Computed values

| compound | case | theory | remark | charge on the Se atom from Hirshfeld population analysis (HPA) [e] | charge on the Cl atom from Hirshfeld population analysis (HPA) [e] | Hirshfeld charge of the NHtBu ligand [e] | Hirshfeld N_α − N_β for the Se atom | Hirshfeld N_α − N_β for the Cl atom | Hirshfeld spin density on the tert-butylamido group |
|---|---|---|---|---|---|---|---|---|---|
| gaseous SeCl(NHtBu)⁺ | doublet, cation of: (tert-butylamido)chloroselenium | ωB97X-D3(BJ) | the ion is at best metastable | 0.49 | 0.07 | 0.44 | 0.47 | 0.06 | 0.47 |